DFT results

Compound  Symmetry  Case  Method  Remark  Surface energy γ [J m⁻²]  experimental value
monoclinic Hf$_4$ZrC$_2$N$_3$  C2/m  (1 0 0) facet, 9.3 Å slab  r2SCAN+rVV10+SOC  doubtful: it includes the strain energy of another functional's geometry  3.22  -
tetragonal Fe$_5$AlSi$_4$  P4/mmm  (1 1 0) facet, 7.8 Å slab  HSE12s  doubtful: it includes the strain energy of another functional's geometry  2.61  -
orthorhombic BaIrIn$_2$  Cmcm  (0 0 1) facet, 12.1 Å slab  BEEF-vdW  doubtful: it includes the strain energy of another functional's geometry  0.72  -
rhombohedral Ag$_6$Al  R$\bar{3}$  (0001) facet, 7.0 Å slab  HISS  doubtful: it includes the strain energy of another functional's geometry  0.88  -
tetragonal LaAg$_2$Al$_2$  I4/mmm  (1 0 0) facet, 9.0 Å slab  GGA-PBEsol  -  1.26  -
MoMn2Al  P4/mmm  (110) surface, 8.3 Å film  r²SCAN  doubtful  1.88  -
tetragonal CoPtNi$_2$  I$\bar{4}$m2  (1 0 0) facet, 9.0 Å slab  EAM (force field)  -  2.34  -
monoclinic In$_5$P$_3$As$_2$  C2  (1 0 0) facet, 4.7 Å slab  HSE  doubtful: it includes the strain energy of another functional's geometry  0.98  -
tetragonal WPd$_2$Ag  P4/mmm  (1 1 0) facet, 5.9 Å slab  EAM (force field)  -  1.59  -
tetragonal Sc$_5$Pd$_4$Zn  P4/mmm  (1 0 1) facet, 9.6 Å slab  PET-MAD-S 1.6 (machine-learned potential)  -  1.78  -
orthorhombic HfTa$_5$W$_6$  Immm  (0 0 1) facet, 6.8 Å slab  r2SCAN+SOC  doubtful: it includes the strain energy of another functional's geometry  3.15  -
monoclinic ZrO2  P21/c  (110) surface, 7.3 Å film  r²SCAN  -  1.40  ZrO2 (monoclinic, P21/c): mean surface energy = 2.9 J/m² (surface enthalpy, hydrated surface, averaged over facets, calorimetry on nanoparticles)